Computed values

r²SCAN+rVV10 run on single Zn atom adsorbed on Mo(211) (remark: the slab's magnetism may be an artefact) finished: distance to the nearest Mo atom (at its lowest site) = 2.58 Å, height above the clean surface's outermost atom (at its lowest site) = 1.25 Å, Bader charge (at its lowest site) = -0.19 e, magnitude of its Hirshfeld spin moment (at its lowest site) = 0.02 μB
r²SCAN+rVV10 run on ZrO₂(001) (monoclinic, hydroxylated, 7.5 bridging OH/nm²), band of the bend of OH bonded to two Zr (the 4th highest in wavenumber of 4 such; one mode per cell) at the reacting site after the step O-H* + MoO2Cl2 → O-MoO2Cl* + HCl, 1.1 nm² supercell (remark: such values missed their lab check in r2SCAN+rVV10; the product may have lower forms; less sure, as it couples to atoms that were held) finished: harmonic wavenumber = 614 cm-1
optB86b-vdW on r²SCAN geometries run on NbSi₂ (P6₂22), solute Pt atoms, chemical potentials bounded by the elemental phases or spontaneous vacancy formation, competing compounds not considered (remark: the same calculation in r2SCAN missed its lab check; this route is in doubt) finished: equilibrium activation energy of diffusion by Nb vacancies, from its most stable site (Nb-rich) = 9.74 eV, equilibrium activation energy of diffusion by Nb vacancies, from its most stable site (Si-rich) = 6.42 eV
DD-r²SCAN run on α-GaN, nearest-neighbor B_Ga–Cd_Ga pair, ground-state configuration in each charge state (remark: not checked against measurements) finished: transition level above valence band (0/-1) = 0.89 eV, pressure coefficient of the transition level's height above the valence band (0/-1) = -3 meV/GPa, pressure coefficient of the transition level's depth below the conduction band (0/-1) = 41 meV/GPa
HSE run on zinc blende InP, nearest-neighbor C_P–Cd_In pair, charge -1, spin 1/2, about C3v symmetry, nucleus: Cd with 3 P at 2.56 Å and 1 C at 2.67 Å, part of the defect, 2.67 Å from the atom with the most spin (remark: the isotropic part lacks core polarization) finished: principal ¹¹¹Cd hyperfine value (smallest in size) = 72.9 MHz, principal ¹¹¹Cd hyperfine value (middle in size) = 181 MHz, principal ¹¹¹Cd hyperfine value (largest in size) = 181 MHz
binary-encounter-Bethe (BEB) theory on G0W0 levels//ωB97X-D3(BJ) run on gaseous Zr(tBu)(OMe)3, name: (tert-butyl)trimethoxozirconium (remark: not checked against measurements) finished: total electron-impact ionization cross section at 50 eV = 30.4 Å², total electron-impact ionization cross section at 70 eV = 32.3 Å², total electron-impact ionization cross section at 100 eV = 31.6 Å², total electron-impact ionization cross section at 200 eV = 25.3 Å², total electron-impact ionization cross section at 500 eV = 15.0 Å², total electron-impact ionization cross section at 1000 eV = 9.11 Å²
HSE06 on r²SCAN geometries run on a-InZnO (In:Zn = 1:2), Zn atom (bonded to 4 O at 1.95 to 2.02 Å), defect-free, melt-quenched sample 6 (remark: such values missed their lab check; a learned potential made the glass) finished: quadrupole coupling C_Q of ⁶⁷Zn = -16.5 MHz
HSE run on silicon vacancy close to the interface between an Al₂O₃ overlayer and 4H-SiC(0001), 4H-SiC (0001) (Si face) against Al₂O₃, interface 1, 0.8 Å deep on the 4H-SiC side, C_3O_1 site (remark: one site in one model; a metastable level; the defect moves or rebonds away from this site; a broken-symmetry spin state; this method missed its lab check; includes rebonding) finished: vertical level above valence band of 4H-SiC (charge +1 to 0) = 3.12 eV, relaxation energy after the vertical transition (charge +1 to 0) = 0.80 eV, vertical level above valence band of 4H-SiC (charge 0 to +1) = 1.56 eV, relaxation energy after the vertical transition (charge 0 to +1) = 0.76 eV, mass-weighted displacement ΔQ between the charge states (+1/0) = 5.5 amu^½ Å